{"compound": "monoclinic intermetallic Zr₆MoAg", "space_group": "C2/m, No. 12", "system": "(100) face, thickness t = 11.6 Å", "method": "DFT (PBEsol)", "vacuum work function [eV]": 4.0}
{"compound": "cubic intermetallic Ca₂HgSn", "space_group": "Fm3̄m, No. 225", "system": "(110) face, thickness t = 10.7 Å", "method": "DFT (PBEsol)", "remark": "doubtful: the k-mesh, or the interpolation on it, may be too coarse", "vacuum work function [eV]": 3.2}
{"compound": "tetragonal intermetallic BaCa₂Mg", "space_group": "P4/mmm, No. 123", "system": "(110) face, thickness t = 11.1 Å", "method": "DFT (r2SCAN)", "vacuum work function [eV]": 2.6}
{"compound": "monoclinic ordered Ta₀.₅Nb₀.₅NiAl₂", "space_group": "Cm, No. 8", "system": "(010) face, thickness t = 3.8 Å", "method": "r²SCAN+rVV10", "vacuum work function [eV]": 4.3}
{"compound": "tetragonal scandium nickel aluminum nitride ScNiAlN", "space_group": "P4/nmm, No. 129", "system": "(101) face, thickness t = 9.4 Å", "method": "DFT (LDA)", "vacuum work function [eV]": 3.8}
{"compound": "Ba2As", "space_group": "Fm-3m", "system": "(110) surface, 10.9 Å film", "method": "DFT (PBEsol)", "vacuum work function [eV]": 2.4}
{"compound": "YZnSn2", "system": "(100) film, about 9 Å thick, with Si for the outermost Sn", "method": "SG4", "vacuum work function [eV]": 3.8}
{"compound": "ZrCoGe", "space_group": "Pnma", "system": "(001) surface, 3.6 Å film", "method": "hybrid DFT (HSE06)", "vacuum work function [eV]": 3.5}